Simulation summary

Au3In4Sn2 (I-4m2) by vdW-DF (remark: doubtful) → density of states within about 0.2 eV of the Fermi level 0.327 states/eV per atom
YScCSe (R3m, no. 160), (11-20) surface, 5.4-Å-thick slab by HISS → ionization potential 4.03 eV
double perovskite Cs2NaFeCl6 (Fm-3m), neutral Cs interstitial, 30-atom cell, from the pure elements by r²SCAN → formation energy -0.36 eV
LiTl (Pm-3m, no. 221) by HSE06 → theoretical band gap 0.00 eV
PtAg₃, (010) thin film, ~8 Å thick ({110} of the parent cubic lattice) by LDA → work function 4.77 eV
Ti₅Ga₂Sn (Fmmm, no. 69), V_{Ti} (q = 0) defect (site 1 of 3), 32-atom cell, chemical potentials of the pure elements by BEEF-vdW (remark: doubtful: it includes the strain energy of another functional's geometry) → formation energy 1.77 eV
Na2SnF6 (P-31m), Cl substituting for F, 1 in 36 by SG4 → theoretical widest gap near the Fermi level 4.254 eV, theoretical gap between filled and empty levels 4.254 eV
Mg4RhNi (I422), (100) surface, 9.3 Å film by HSE06 → theoretical band gap 0.00 eV
Zr5Ti5Ge6 (Amm2), neutral Zr vacancy (next to 5 Ge, 5 Ti and 5 Zr), 32-atom cell by PBEsol → density of states within about 0.4 eV of the Fermi level 0.670 states/eV per atom
TiHfCN (P4/mmm, no. 123), (110) surface, 8.8-Å-thick slab by BLYP → work function 2.65 eV
MgTiIrPt (I-4m2), (100) surface, 4.1 Å film by SevenNet-l3i5 (machine-learned potential) → surface energy 1.40 J/m²
ordered Mg₀.₅Zn₀.₅Se (Cm, no. 8), V_{Se} (q = 0) defect (site 2 of 8), 32-atom cell, chemical potentials of the pure elements by HSE06 (remark: doubtful: it includes the strain energy of another functional's geometry) → formation energy 4.04 eV
Mg3BN3 (P4/mmm), (110) surface, 8.7 Å film by PBEsol → electron affinity 3.31 eV
ScGaO₃ (C2/c, no. 15) by MACE-MPA-0 (machine-learned potential) → shear modulus (Hill average) 66.53 GPa, Young's modulus (Hill average) 173.9 GPa, Poisson's ratio (Hill average) 0.307, longitudinal speed of sound in a polycrystal 7.323 km/s, transverse speed of sound in a polycrystal 3.863 km/s, elastic Debye temperature 559.8 K
BaPt₂CuAu₂ (Cccm, no. 66) by PET-OMAD-S (machine-learned potential) → shear modulus (Hill average) 43.23 GPa, Young's modulus (Hill average) 115.5 GPa, highest zone-centre vibration of the computed cell 206.2 cm⁻¹, energy of mixing from BaPt2Au3 and BaPt2Cu3 in the P6/mmm structure -9.073 meV/atom, Poisson's ratio (Hill average) 0.336, longitudinal speed of sound in a polycrystal 3.523 km/s
Mn6Si3Ge (R3m) by PBEsol → net magnetic moment 0.59 μB per atom